Calculated properties

1. the third transition state in the aqueous cleavage of the Ta-O bond of TaO(OH)2-OTaO(OH)2 (a cluster model of Ta2O5) by H3PO4, no further explicit waters, etchant at 1 mol/L, a path on which the metal first binds the new group; at this point: Ta-O breaks: ωB97M-V/SMD//B3LYP-D4 Wiberg index of the scissile Ta–O bond to the leaving group 0.08, q_IAO(central Ta) 2.04 e, net atomic charge of the leaving O from IAO population analysis -0.76 e
2. the second intermediate in the aqueous cleavage of the Ta-O bond of TaO(OH)2-OTaO(OH)2 (a cluster model of Ta2O5) by HF2⁻, 2 further explicit waters, etchant at 1 mol/L, a path on which the metal first binds the new group; at this point: with the bond whole and a new group other than water on the metal: ωB97M-V/SMD//B3LYP-D4 Wiberg index of the scissile Ta–O bond to the leaving group 1, q_IAO(central Ta) 2.04 e, net atomic charge of the leaving O from IAO population analysis -0.82 e